DFT results

compound & case & theory & remark & calculated mean energy of the majority-spin Mo d level in the gap (above the valence band edge) [eV] & calculated bottom of the majority-spin Mo d level in the gap (above the valence band edge) [eV] & calculated top of the majority-spin Mo d level in the gap (above the valence band edge) [eV] & filling of the majority-spin Mo d level in the gap [%] & share on Mo of the majority-spin Mo d level in the gap [%] \\
\hline
Zn$_2$SnO$_4$ (P$_{4122}$) with Mo at 6.25% of the Sn positions and a dopant density of 7.7×10^20 cm^-3 & non-SOC calculation, ordered array of neutral impurities, host at its undoped r2SCAN lattice constants & LAK on r²SCAN geometries & not checked against measurements & 1.65 & 1.56 & 1.74 & 100 & 72 \\